Computed values

Ca3RhBi2 [Pnma]; r²SCAN+rVV10; total DOS at the Fermi energy calculated with SOC 0.40 per eV per atom
Sc3Mg2In [P-3m1]; r2SCAN; bare plasma frequency ω$_{pl}$ 2.88 eV; r.m.s. Fermi speed 3.05 ×10⁵ m/s; resistivity–mean free path product (ρλ) 20.2 ×10⁻¹⁶ Ω m²; smallest intraband plasma frequency 2.81 eV; maximum Drude plasma frequency 2.92 eV; ρ × λ (best axis) 19.5 ×10⁻¹⁶ Ω m²
B$_2$Li$_4$N$_4$Ra [C2/c, monoclinic]; r2SCAN; closest B–N contact distance 1.33 Å; closest Li–N contact distance 2.01 Å; closest Ra–N contact distance 2.97 Å
PdPTe [Pbcn]; r²SCAN+rVV10 shifted to the HSE06 gap; n$_a$(589 nm) 3.58; RI at 589 nm (along b) 5.75; refractive index along the c axis at 589 nm 5.24